Q: What does PBE give for hematite (Fe$_2$O$_3$) (biaxially strained by +3% in the (0001) plane) (remark: doubtful: the run may have ended in a false, metastable or unconverged electronic or spin state)?
A: The m$_e$* is 3.35 m_e.

Q: What does r2SCAN+rVV10 give for orthorhombic BaSrZn$_2$O$_2$S$_2$ (#38) (biaxially strained by -0.75% in the (001) plane)?
A: The m$_e$* is 0.43 m_e.

Task: estimate the PBE result for trigonal SnGeSi$_2$O$_8$ (#143) (biaxially strained by +1.6% in the (0001) plane).
Answer: m$_e$* 0.66 m_e

Task: estimate the WC result for orthorhombic YScAlN$_3$ (#44) (remark: doubtful).
Answer: m$_e$* 0.28 m_e

Task: estimate the r2SCAN result for monoclinic Pb$_3$Ti$_2$SnO$_9$ (#8) (remark: doubtful).
Answer: m$_e$* 1.51 m_e

Q: What does optB88-vdW give for aphthitalite (K$_3$NaS$_2$O$_8$)?
A: The m$_e$* is 0.50 m_e.

Task: estimate the TASK result for niningerite (MgS) (biaxially strained by +1.5% in the (111) plane).
Answer: m$_e$* 0.39 m_e

Task: estimate the PBE result for Cs4ClBr3 (Cmmm) (-0.5% biaxial strain in the (001) plane).
Answer: m$_e$* 0.33 m_e

Q: What does r2SCAN give for cubic CaMgGe (#216)?
A: The m$_e$* is 0.35 m_e.

Task: estimate the GLLB-SC result for cubic SnGe$_5$N$_8$ (#216) (-0.8% axial strain in the [001] direction).
Answer: m$_e$* 0.16 m_e

Q: What does PBEsol give for Cs2PbSnBr6 (Fm-3m) (+0.8% uniaxial strain along [001]) (remark: doubtful: the result may have an error that comes from the set-up or the analysis)?
A: The m$_e$* is 0.15 m_e.

Q: What does mBJ give for trigonal CdZnS$_2$ (#156) (biaxially strained by -2.4% in the (10$\bar{1}$0) plane)?
A: The m$_e$* is 0.29 m_e.

Task: estimate the r2SCAN result for a sheet of In3GaSe3S.
Answer: m$_e$* 0.20 m_e

Q: What does PBE give for AuBr (I41/amd) (at 2 GPa) (remark: doubtful: the result may have an error that comes from the set-up or the analysis)?
A: The m$_e$* is 0.30 m_e.

Task: estimate the PBE result for tetragonal SnZrO$_3$ (#99).
Answer: m$_e$* 0.34 m_e

Q: What does LDA give for Ga2Al2AsSb3 (R3m) (-2.25% uniaxial strain along [0001], other dimensions held)?
A: The m$_e$* is 0.15 m_e.